Calculations on the reaction Cl* + H* → HCl(g) (recombinative desorption) at the two atoms of one dimer (Si-Cl and Si-H) on otherwise clean Si(001)-2×1 with one As atom occupying the closest equivalent top site that is not bonded to the site (2.36 nm² surface cell) with r2SCAN+rVV10 (remark: this method missed its lab check on barriers; the saddle may be that of another motion) yield an activation energy Ea of 2.79 eV, an Eb,rev referenced to the adsorbed products of 0.06 eV and an Ea,overall incl. desorption (largest energy increase from any state to a later one) of 2.96 eV. With DFT-LDA, we obtain for a rutile cell of 8 TiO₂ formula units with 1 Ti replaced with Mg and 1 O atom removed ((101) epilayer commensurately strained on MoO₂, most stable atomic arrangement identified, sp. gr. P1, crystallographic axes of ideal rutile) (remark: the same calculation in r2SCAN+rVV10 missed its lab check; for one orientation of the dopants; the cell is polar, so this may be a frozen ferroelectric's response; r2SCAN+rVV10 missed a lab check of how strain shifts anatase's soft mode; undoped rutile TiO2 comes out much too soft) a frequency of the a-polarised soft phonon of 81 1/cm, a soft TO mode frequency for E ∥ b of 85 1/cm, a soft-mode frequency ωs in the c direction of 60 1/cm, a proportion of the ionic dielectric response along a arising from the soft phonon of 0.30, a soft-mode share of the b-axis lattice permittivity of 0.24 and a relative weight of the soft mode in the phonon part of the permittivity (E ∥ c) of 0.13. With HSE06-D3(BJ)//r2SCAN+rVV10, we obtain for HfI4 adsorbed on hydroxylated monoclinic ZrO₂(-111) facet bearing 4.5 bridging OH groups per square nanometer (1.33 nm² supercell) (remark: not checked against measurements; includes a rearrangement of the surface) an adsorption energy for molecular (undissociated) adsorption, negative if favourable of -4.13 eV. Calculations on the reaction Zn (adatom) + Ga (top layer) → Zn (top layer) + Ga (adatom) (an adatom's exchange into the top layer) on clean (110) face of GaSb (1.58 nm² surface cell) with transition-state theory on r2SCAN+rVV10 (remark: not checked against measurements) yield a decadic logarithm of the kinetic constant for passing over the barrier, k in s⁻¹, at 400 °C of 6.1, a decadic logarithm of the kinetic constant for passing over the barrier, k in s⁻¹, at 550 °C of 7.4 and a decadic logarithm of the kinetic constant for passing over the barrier, k in s⁻¹, at 700 °C of 8.2. With transition-state theory on r2SCAN+rVV10, we obtain for the reaction MoO2Cl2 → MoOCl2* + O* at a full inhibitor layer of acetylacetone (enol) (bound by Hacac → C5H7O2* + ½ H2; 2.7 per nm²) on bare Co(0001) (1.47 nm² cell, gas at 10 Pa) (remark: not checked against measurements; from a constrained structure, not a true saddle; the inhibitors move aside, over an unknown barrier; the top may be a constrained point on the way into the layer; with estimated vibrations) a log10 of the backward rate constant (s⁻¹) at 400 °C of 4.7. Calculations on the gas-phase ion-pair formation e⁻ + SnCl2(OH2) → SnCl(OH2)⁺ + Cl⁻ + e⁻ with r2SCAN-D4//ωB97X-D3(BJ) (remark: not checked against measurements) yield a thermochemical reaction threshold ΔE(0 K) of 7.00 eV. With r2SCAN with half a core hole, we obtain for an O atom (of a hydroxyl; neighbours Ga at 1.91 Å (which has 5 O), Zn at 2.08 Å (5 O); H at 0.971 Å; 0.97 Å from the defect) at interstitial H (charge +1; as a hydroxyl; nearest metals Ga at 2.4 Å, Zn at 2.5 Å, Ga at 2.5 Å, Ga at 2.8 Å and In at 2.9 Å) in amorphous InGaZnO_x (In/Ga/Zn molar ratio 2/2/1) (1 eV broadening, energies calibrated against the measured ZnO peak) (remark: such values missed their lab check; a learned potential made the glass; includes a lasting rearrangement of the glass) an O K-edge absorption onset at a cross section of 0.25 Mb of 533.97 eV, an O K-edge XAS centroid (528–548 eV) of 540.48 eV, an O K-edge XANES peak energy (peak 1 of 4) of 537.5 eV, a photon energy of O K-edge absorption peak 2 of 4 of 540.7 eV, an O K-edge absorption peak energy (3rd of 4 peaks) of 542.8 eV and a photon energy of the 4th of 4 absorption maxima at the oxygen K edge of 546.8 eV. Calculations on the hafnium copper germanide Hf₃Cu₄Ge₂ in P-62m, No. 189 (relaxed using the r2SCAN functional) with r2SCAN with spin–orbit coupling yield a (ρ₀λ)_a, constant mean free path of 29.3 ×10⁻¹⁶ Ω m², a resistivity–mean free path product for transport along c, constant-λ approximation of 31.2 ×10⁻¹⁶ Ω m² and a ρ0λ from the directionally averaged conductivity in the constant-mean-free-path approximation of 29.9 ×10⁻¹⁶ Ω m². Calculations on an O atom (bonded to 1 Ga and 2 Zn; 1.55 Å from the defect) at interstitial H (charge +1; as a hydroxyl; nearest metals Zn at 2.3 Å, Ga at 2.5 Å, In at 2.6 Å, Zn at 2.8 Å and In at 2.9 Å) in low-density amorphous InGaZnO₄ (5.53 g/cm³) with LAK on r2SCAN geometries (remark: such values missed their lab check; a learned potential made the glass) yield a ¹⁷O quadrupole coupling constant (C_Q) of 2.95 MHz. With r2SCAN-D4//ωB97X-D3(BJ), we obtain for F atom elimination from Mo(SiH₃)F₅ upon gas-phase electron capture to leave the Mo(SiH₃)F₄⁻ anion (remark: not checked against measurements) a thermochemical reaction threshold ΔE(0 K) of 0.81 eV. With optB88-vdW on rev-vdW-DF2 geometries, we obtain for an ordered monolayer of the phosphonic acid C8H19O3P (R-PO(OH)2 → RPO3H* + ½ H2, R = octyl) on clean Ru(0001) single-crystal surface (remark: not checked against measurements; a small difference, which magnifies errors) a reaction energy ΔEr per molecule inserted into the monolayer (from 3.17 to 3.97 molecules/nm², negative if downhill) of -3.3 eV and a reaction energy ΔEr per molecule inserted into the monolayer (from 3.97 to 4.54 molecules/nm², negative if downhill) of -3.4 eV. Calculations on the reaction NH2* → NH* + H* (decomposition of an adsorbed fragment; the group's H moves to a surface Si atom that is two bonds from its site) at two neighbouring atoms of a step's edge (Si-NH2 and bare Si) on otherwise H-passivated 4H-SiC(000-1) surface with bilayer-high steps (2.62 nm² surface cell) with r2SCAN+rVV10 yield a Bader charge on the reacting Si atom in the transition state of 2.65 e, a Bader charge on the reacting N atom in the transition state of -1.36 e and a Bader charge on the reacting H atom in the transition state of -0.35 e. With DFT (r2SCAN), we obtain for interstitial H near the interface of GeO2 on Ge(001) (2.4 Å into the amorphous GeO2 from interface 1, bonded to 1 O at charge +1, bonded to 1 O at charge -1) (remark: one site in one model; the H stays a proton, with its electrons on the stack's own atoms; its depth differs with its charge; the same calculation in HSE06 missed its lab check) an effective correlation energy U_eff at charge state 0 of 0.12 eV. Calculations on an O atom (bonded to 1 In and 2 Ga; 2.75 Å from the defect) at an O vacancy holding one H (charge +1; as H on metal; the missing O was bonded to 3 In and 1 Ga; nearest metals Ga at 1.8 Å, In at 2.3 Å, In at 2.4 Å, Ga at 3.2 Å and In at 3.3 Å) in amorphous In-Ga oxide (In:Ga = 1:1) with LAK on r2SCAN geometries (remark: such values missed their lab check; a learned potential made the glass) yield a ¹⁷O quadrupole coupling constant (C_Q) of 5.19 MHz. Calculations on SiH₂Cl₂ + N₂H₄ → SiH₂ClNHNH₂ + HCl (gas-phase protonolysis) with CCSD(T)//ωB97X-D3(BJ) (remark: the same calculation in ωB97M-V missed its lab check on activation energies) yield a singlet TS enthalpy relative to isolated reactants (T = 298 K) of 28.6 kJ/mol. With harmonic transition-state theory on r2SCAN+rVV10//rev-vdW-DF2, we obtain for the surface reaction CH₃N(CH₂)CH₂_ads → CH₃N(CH)CH₂_ads + H_ads on IrAl(110), Al/Ir termination (remark: the same calculation in rev-vdW-DF2 missed its lab check on barriers) a lg(k_fwd/s⁻¹) at 200 °C of 4.0, a lg(k_fwd/s⁻¹) at 300 °C of 5.6, a lg(k_fwd/s⁻¹) at 400 °C of 6.7 and a log10 kb (s⁻¹ per site, unit coverages) at 300 °C of 0.6. Calculations on an F atom (bonded to Si of the surface) of adsorbed atomic F on bare NiSi(010), in the setting Pnma, whose b is the shortest axis (coverage 0.89 per nm²) with PBEsol ΔSCF on r2SCAN+rVV10 geometries (remark: its lab check passed, but had no case like this; the thin slab distorts; the surface is metastable, as it has a lower form) yield a F 1s core-level binding energy relative to EF (calibrated against one experimental peak) of 685.10 eV. With r2SCAN+rVV10, we obtain for the reaction HfCp(NMe2)3 → Hf(C5H5)(NMe2)2* + NMe2* (HfCp(NMe2)3 = (cyclopentadienyl)tris(dimethylamido)hafnium) at a full inhibitor layer of pyrrole (bound by pyrrole → C4H4N* + ½ H2; 4.0 per nm²) on clean (111) facet of Cu (1.48 nm² supercell) (remark: an unconfirmed saddle; the inhibitors move aside, over an unknown barrier) a dTS(Hf–N), reacting atoms of 2.64 Å, a dTS(Hf–Cu), reacting atoms of 4.85 Å and a dTS(N–Cu), reacting atoms of 2.57 Å. Calculations on gaseous SiH2(OH2) (name: aquadihydridosilicon) with binary-encounter-Bethe (BEB) theory on Hartree-Fock orbitals with an ωB97M-V threshold (remark: not checked against measurements) yield a total electron-impact ionization cross section Q_ion(10 eV) of 0.699 Å², a total electron-impact ionization cross section Q_ion(12 eV) of 1.43 Å², a total electron-impact ionization cross section Q_ion(15 eV) of 2.57 Å², a total electron-impact ionization cross section Q_ion(20 eV) of 4.08 Å², a total electron-impact ionization cross section Q_ion(30 eV) of 6.03 Å² and a total electron-impact ionization cross section Q_ion(50 eV) of 7.19 Å². With PBE0-D3(BJ)//ωB97X-D3(BJ), we obtain for the dissociative attachment process e + RhCl(CO)₂ → Cl⁻ + Rh(CO)₂ in the gas phase (remark: not checked against measurements) a thermochemical reaction threshold ΔE(0 K) of 0.16 eV. With scalar-relativistic r2SCAN, we obtain for an isolated neutral Rh–Bi atom pair (lowest state found, V(r)/(Z_1Z_2e²/4πε_0r)) (remark: not checked against measurements) a screening function at an interatomic distance of 0.4 Å of 0.0618, a screening function at an interatomic distance of 0.45 Å of 0.0487, a screening function at an interatomic distance of 0.5 Å of 0.0391, a screening function at an interatomic distance of 0.6 Å of 0.0262, a screening function at an interatomic distance of 0.7 Å of 0.0178 and a screening function at an interatomic distance of 0.8 Å of 0.0120. Calculations on the intrinsic I2 fault on the (0001) plane in gallium phosphide GaP in P6₃mc, No. 186 (repeat distance 51 Å) with TASK on r2SCAN geometries (remark: not checked against measurements; a shift away from the gap comes only from the repetition) yield a calculated narrowing of the energy gap Eg of 0.013 eV, a valence band maximum relative to that of the perfect crystal of -0.007 eV and a conduction band offset relative to the perfect crystal (positive upward) of -0.020 eV. With DFT (PBEsol), we obtain for the band of the scissor of GeH2 bonded to Ge (mixed with the scissor of GeH2 bonded to Ge and Si; one mode per cell) at the reacting site after the step Ge2H6(g) → Ge2H5* + H* (at neighbouring atoms of two dimers in one row (bare Si and bare Si)) on bare silicon (001) surface with a 2×1 reconstruction (cell area 2.4 nm²) (remark: the product may have lower forms) a wave number (harmonic) of 793 1/cm. Calculations on aqueous-phase Ge–H bond breaking by the HF₂⁻ ion in GeH(GeH₃)₂-H (a molecular model of germanium) (reactants plus 2 explicit H2O, etchant conc. 1 M, direct non-adduct route) with PBE0-D3(BJ)/SMD//B3LYP-D4 (remark: this method missed its lab check; ωB97M-V's barriers for Ge and SiGe are far above those from measured etch rates) yield a free energy of activation ΔG_act (25 °C, max. rise from reactants or any prior minimum) of 132.2 kJ/mol and a log10 of the per-bond transition state theory rate in s⁻¹ at 25 °C in 1 M etchant of -10.4. Calculations on the γ-line for a rigid shift of 1/2[1-10] on the (111) plane of indium arsenide InAs in F-43m, No. 216 (shuffle plane, 2% in-plane biaxial compression) with HSE06 on r2SCAN geometries (remark: not checked against measurements; the cell has little or no gap) yield an unstable SFE with out-of-plane relaxation only of 854 mJ/m². Calculations on an O atom (bonded to 1 In and 2 Zn; to 2 In and 2 Zn without the defect; 3.50 Å from the defect) at an O vacancy (charge 0; the missing O was bonded to 1 In, 1 Ga and 1 Zn; nearest metals In at 1.4 Å, Zn at 1.9 Å, Zn at 2.7 Å, Ga at 3.1 Å and In at 3.4 Å) in amorphous InGaZnO_x (In/Ga/Zn molar ratio 4/2/3) with LAK on r2SCAN geometries (remark: such values missed their lab check; a learned potential made the glass) yield a ¹⁷O quadrupole coupling constant (C_Q) of 2.65 MHz. With transition-state theory on HSE06-D3(BJ)//r2SCAN+rVV10, we obtain for tetrakis(dimethylamido)hafnium adsorbed on a full inhibitor layer of bis(dimethylamino)dimethylsilane (bound by SiMe2(NMe2)2 + H* → SiC4H12N* + C2H7N; 3.1 per nm²), less one molecule per cell, on amorphous Ta2O5 with 4.7 OH per nm² (1.27 nm² cell) (remark: not checked against measurements; one patch of a glass that a learned potential made; the slab has a lower form; with estimated vibrations) an Arrhenius Ea for molecular desorption at 250 °C of 0.84 eV, a log10(k_des/s⁻¹) for molecular desorption at 150 °C of 9.0, a log10(k_des/s⁻¹) for molecular desorption at 250 °C of 11.0 and a log10(k_des/s⁻¹) for molecular desorption at 350 °C of 12.2. With r2SCAN+rVV10, we obtain for a 180° domain wall on the (100) plane of Pca2_1 Hf₀.₅Zr₀.₅O₂ (with the tetragonal pattern kept and the polar layers in register, cations ordered in planes that alternate along c) (remark: not checked against measurements; the cell's two walls differ) a domain wall energy per unit area of 251.7 mJ/m², an areal energy barrier for the whole domain wall to move by one step, oxygen not leaving its cation tetrahedron of 100.3 mJ/m² and a critical field for rigid domain-wall motion at 0 K with oxygen remaining in its cation tetrahedron of 9.6 MV/cm. With ωB97M-V with measured sublimation enthalpies and rev-vdW-DF2's formation energy of the solid, we obtain for the reaction 6 Al(CH3CH(CH2)CH3)3(g) + 1/2 [ScBr3]2(g) → Al3Sc(s) + 3 Al(CH3CH(CH2)CH3)2Br(g) + 12 CH3C(CH2)CH3(g) + 6 H2(g) (remark: this method missed its lab check) a ΔH_rxn(298 K) of 7.85 eV. Calculations on cleavage of hydrogen from surface-bound CH₃CHCH, with CH₃CCH and H both staying adsorbed, on tetragonal MoSi₂(112) terminated by silicon with optB88-vdW//rev-vdW-DF2 (remark: the same calculation in rev-vdW-DF2 missed its lab check; the surface itself rearranges; the saddle is mainly another motion than the bond's breaking) yield a transition-state energy relative to the adsorbed reactant of 1.47 eV. Calculations on an isolated Al₂O₃(100) slab of 2 cation layers built from the θ phase (C2/m) (pristine surface, indexed using lattice parameters 11.8, 2.9 and 5.6 Å) with r2SCAN+rVV10 (remark: not checked against measurements; the k-mesh can miss a band edge) yield a mean ionization potential (IP) of the top and bottom surfaces of 7.37 eV, an electron affinity χ (two-surface average) of 2.17 eV and a calculated band gap (counting any surface states) of 5.19 eV. Calculations on gaseous MoCl4(NCMe) (name: (acetonitrile)tetrachloromolybdenum) with ωB97M-V//ωB97X-D3(BJ) (remark: the singlet is spin-contaminated, so the true gap is probably about twice this) yield an Eel(S = 0) − Eel(S = 1) of 0.33 eV.